- MnO2 (Pnnm), neutral O interstitial, 24-atom cell: HISS net spin moment of the cell 0.000 μB, largest spin moment on one atom 2.702 μB
- α-PbO2-type tin(IV) oxide, Ca substitutional on Sn, 1/8 substitution: DFT (r2SCAN) net spin moment of the cell 2 μB, largest spin moment on one atom 0.554 μB
- IrCo7 (Fm-3m), neutral Co vacancy (next to 12 Co), 32-atom cell: hybrid DFT (HSE06) (remark: doubtful) net spin moment of the cell 59.31 μB
- rhombohedral KCrSeTe (R3m), neutral vacant Te site, calculated in a cell of 28 atoms: DFT (r2SCAN) net spin moment of the cell 23 μB, largest spin moment on one atom 3.564 μB
- orthorhombic YCuMnTe<sub>3</sub> (Cmcm), Fe substitutional on Mn, 1/6 substitution: hybrid DFT (HSE06) net spin moment of the cell 29 μB, largest spin moment on one atom 4.517 μB
- magnesium aluminium oxide spinel (Fd-3m), Cu substitutional on Mg, 25% Cu-doped: rSCAN net spin moment of the cell 1 μB, largest spin moment on one atom 0.709 μB
- tetragonal TiV<sub>2</sub>MoO<sub>10</sub> (P4), neutral F at an interstitial site, calculated in a cell of 28 atoms: DFT (r2SCAN) net spin moment of the cell 1 μB
- tetragonal PrBi<sub>2</sub>O<sub>4</sub>Br (P4/mmm), neutral O interstitial, calculated in a cell of 32 atoms: DFT-PBEsol (remark: doubtful) net spin moment of the cell 6.349 μB
- monoclinic Cd<sub>3</sub>ZnSn<sub>2</sub>O<sub>8</sub> (Pm), neutral vacant Sn site (site 2 of 2), calculated in a cell of 28 atoms: optB88-vdW net spin moment of the cell 4 μB, largest spin moment on one atom 0.769 μB
- Ba2CN2Br2 (C2/m), neutral Ba vacancy, 28-atom cell: vdW-DF net spin moment of the cell 2 μB, largest spin moment on one atom 0.401 μB
- cubic CaCu<sub>3</sub>Ir<sub>4</sub>O<sub>12</sub> (Im-3), Fe substitutional on Cu, 1/6 substitution: hybrid DFT (HSE06) net spin moment of the cell 1 μB, largest spin moment on one atom 2.970 μB
- indium monophosphide (InP), Ni substitutional on In, 1/16 substitution: optB88-vdW (remark: doubtful: the moment doesn't fit the electron count, so bands are partly filled on this k-mesh) net spin moment of the cell 1.888 μB, largest spin moment on one atom 0.895 μB